First-principles data

compound & symmetry & case & functional & remark & result \\
\hline
Hf4Ni3P8 & P-4m2 & Se atom occupying a P lattice site (Se_P) (site 3 of 4), x_Se = 6.25% & BEEF-vdW & - & DOS within ~0.4 eV of E_F 0.450 states/eV per atom \\
C2TaZr(010) slab & C2/m & 4.8 Å thick & r²SCAN & - & surface formation energy 3.59 J m⁻² \\
AlRhRuSi & F-43m & - & HSE & - & DOS within ~0.2 eV of E_F 0.194 states/eV per atom; average Fermi velocity 4.144 10⁵ m/s \\
BaMg2MnSe4 & Cmcm & neutral Mg monovacancy (V_Mg), 32 atoms per supercell, pure elements as reference & HSE & doubtful: it includes the strain energy of another functional's geometry & defect formation energy 4.64 eV \\
CrN6Ti3Zr2 & C2/m & neutral Ti monovacancy (V_Ti) (site 1 of 2), supercell size: 24 atoms & GGA-PBEsol & - & mean radial shift ⟨Δr⟩ of the defect's first neighbours (negative if inward) 0.088 Å; maximum host-atom displacement Δr_max 0.093 Å \\
Al2BGaP4 & Amm2 & Pb atom occupying an Al lattice site (Pb_Al), site fraction 1/8 & HSE & - & calculated largest spacing between adjacent energy levels near the Fermi level 0.939 eV; calculated highest occupied to lowest unoccupied eigenvalue gap 0.000 eV \\
AsC2GaMn4(11-20) slab & P-6m2 & 7.3 Å thick & r²SCAN & doubtful: it includes the strain energy of another functional's geometry & surface formation energy 1.59 J m⁻² \\
MgPtSc & P31m & Cd atom occupying a Mg lattice site (Cd_Mg), site fraction 1/9 & HSE & - & substitution energy E_sub 0.29 eV \\